First-principles data

When wurtzite ZnO with Ca on 8.33% of the cation sites ((0001) film at 0% biaxial strain, one quasi-random Zn44Ca4O48 cell) is calculated with DFT (PBEsol) (remark: not checked against measurements), the electromechanical coupling coefficient k_t² is 9.9 %.

We ran DFT (r2SCAN) on Ca/Nb co-substituted wurtzite GaN with cation-site fractions of 4.17% Ca and 2.08% Nb (zero pressure, one Ga45Ca2NbN48 SQS) (remark: not checked against measurements) and found that its electromechanical coupling coefficient k_t² is 1.8 %.

We ran DFT (r2SCAN) on wurtzite Al0.75Sc0.25N with 16.7% Ga on the cation sublattice ((0001) film, biaxial strain ε = 0%, one quasi-random cation arrangement in an Al28Sc12Ga8N48 cell) (remark: the same calculation in r2SCAN+rVV10 missed its lab check) and found that its electromechanical coupling coefficient k_t² is 12.0 %.

We ran r2SCAN+rVV10 on Ca/Ti co-substituted wurtzite AlN with cation-site fractions of 12.5% Ca and 12.5% Ti (zero pressure, one Al36Ca6Ti6N48 SQS) (remark: this method missed its lab check) and found that its electromechanical coupling coefficient k_t² is 9.4 %.

When wurtzite AlN with 16.7% Ga on the cation sublattice (zero pressure, one Al40Ga8N48 SQS) is calculated with hybrid DFT (HSE06) (remark: the same calculation in r2SCAN+rVV10 missed its lab check), the electromechanical coupling coefficient k_t² is 5.4 %.

When wurtzite GaN with Sc on 29.2% of the cation sites (stress-free, one quasi-random Ga34Sc14N48 cell) is calculated with DFT (r2SCAN) (remark: not checked against measurements), the electromechanical coupling coefficient k_t² is 7.0 %.

We ran DFT (PBEsol) on Ca/Ti co-substituted wurtzite Al0.67Sc0.33N with cation-site fractions of 2.08% Ca and 2.08% Ti (zero pressure, one Al30Sc16TiCaN48 SQS) (remark: the same calculation in r2SCAN+rVV10 missed its lab check) and found that its electromechanical coupling coefficient k_t² is 26.1 %.

When wurtzite Al0.75Sc0.25N with Ca on 4.17% of the cation sites and Hf on 4.17% of the cation sites (stress-free, one quasi-random Al32Sc12Hf2Ca2N48 cell) is calculated with r2SCAN+rVV10 (remark: this method missed its lab check), the electromechanical coupling coefficient k_t² is 16.9 %.

We ran DFT (r2SCAN) on Be/Ti co-substituted wurtzite GaN with cation-site fractions of 8.33% Be and 8.33% Ti (zero pressure, one Ga40Be4Ti4N48 SQS) (remark: not checked against measurements) and found that its electromechanical coupling coefficient k_t² is 1.2 %.

We ran hybrid DFT (HSE06) on wurtzite AlN with Mg on 8.33% of the cation sites and Zr on 8.33% of the cation sites (stress-free, one quasi-random Al40Mg4Zr4N48 cell) (remark: the same calculation in r2SCAN+rVV10 missed its lab check) and found that its electromechanical coupling coefficient k_t² is 11.2 %.

When wurtzite AlN with 4.17% Er on the cation sublattice (zero pressure, one Al46Er2N48 SQS) is calculated with hybrid DFT (HSE06) (remark: the same calculation in r2SCAN+rVV10 missed its lab check), the electromechanical coupling coefficient k_t² is 7.9 %.

When wurtzite AlN with 16.7% In on the cation sublattice ((0001) film, biaxial strain ε = +1%, one quasi-random cation arrangement in an Al40In8N48 cell) is calculated with DFT (PBEsol) (remark: the same calculation in r2SCAN+rVV10 missed its lab check), the electromechanical coupling coefficient k_t² is 7.8 %.